## LaMoON2 (space group P21/c)
DFT (r2SCAN) results
bulk modulus: 205 GPa

## ZrFePH (space group P4/nmm)
hybrid DFT (HSE06) results
calculated band gap: 0.00 eV

## Sc5HfRh6 intermetallic (space group Cmmm)
DFT (r2SCAN) results
permittivity at 633 nm (ε1): -4.8
permittivity at 633 nm (ε2): 11

## CoPd4Pt4 (space group I4/mmm)
DFT (r2SCAN) results
elastic constant (C11): 348 GPa
elastic constant (C12): 125 GPa
elastic constant (C13): 182 GPa
elastic constant (C33): 277 GPa
elastic constant (C44): 101 GPa
elastic constant (C66): 47.5 GPa

## Y2Al intermetallic (space group Pnma)
DFT (r2SCAN) results
nearest neighbours (Y–Al): 3.07 Å

## Li2PbNiO4 (lithium lead nickel oxide) (space group Imma)
r2SCAN+U shifted to the HSE06 gap results
calculated onset above band gap: 1.09 eV
onset of direct absorption at 10 per μm: 3.90 eV
direct absorption at 589 nm: 0.00 per μm
efficiency of an ideal solar cell 0.5 μm thick by direct absorption: 2.0 %

## Ni5GeSe2 (space group I4/mmm)
r2SCAN+rVV10 results
shear modulus: 44.4 GPa
Young's modulus: 108 GPa
Poisson ratio: 0.21
density: 7.60 g/cm³
hydrostatic bulk modulus: 55.2 GPa
universal anisotropy index: 1.3

## LiMnAlF6 (lithium manganese aluminum fluoride) (space group P-31c)
r2SCAN+U results
Neel temperature: 1.6 K
mean field temperature: 2.0 K
Curie Weiss temperature: -1.4 K
magnon bandwidth: 0.22 meV
fastest magnon speed: 0.12 km/s
slowest magnon speed: 0.09 km/s